Simulation summary

- wet-etch step in which HBr in water breaks the Ti-O bond of the TiO$_2$ cluster model Ti(OH)$_3$-OTi(OH)$_3$, 3 further explicit waters, etchant at 1 mol/L, its parts already together, a path on which the metal first binds the new group: PBE0-D3(BJ)/SMD//B3LYP-D4 (remark: this method missed its lab check; no saddle was found, so a constrained structure stands in for it; includes the metal's uptake of water; the metal may hold too few waters; forms with a further bridge, which can be much lower, were left out) Gibbs energy of the second transition state relative to the separated reactants (Ti-O breaks, 25 °C) 26.8 kJ/mol
- aqueous Si–N bond cleavage in Si(OH)$_3$-NHSi(NH$_2$)$_3$ (Si3N4 cluster model) by H2O with the assistance of H$_3$PO$_4$, 3 further explicit waters, etchant at 1 mol/L, associative path: r2SCAN-D4/SMD//B3LYP-D4 (remark: this method missed its lab check; in ωB97M-V/SMD it lies below a neighboring minimum, so is no barrier from that side) Gibbs energy of the second transition state relative to the separated reactants (H transfer, 25 °C) 22.6 kJ/mol
- the aqueous cleavage of the Si-O bond of Si(SiH3)3-OH (a cluster model of silicon) by acid hydrolysis with H3O⁺, 3 further explicit waters, etchant at 1 mol/L, associative path: ωB97M-V/C-PCM//B3LYP-D4 (remark: this method missed its lab check; no saddle was found, so a constrained structure stands in for it; probably too high, as the hydronium must stay beside the bond) Gibbs energy of the second transition state relative to the separated reactants (Si-O breaks, 25 °C) 68.3 kJ/mol
- SiGe etching by aqueous HF$_2$⁻ plus NH$_4$⁺ (cluster SiH(GeH$_3$)$_2$-GeH$_3$, Si-Ge bond broken), 3 further explicit waters, etchant at 1 mol/L, its parts already together, associative path: ωB97M-V/SMD//B3LYP-D4 (remark: this method missed its lab check; no saddle was found, so a constrained structure stands in for it; in ωB97M-V/SMD it lies below a neighboring minimum, so is no barrier from that side) Gibbs energy of the second transition state relative to the separated reactants (Si-Ge breaks and H transfer, 25 °C) 88.7 kJ/mol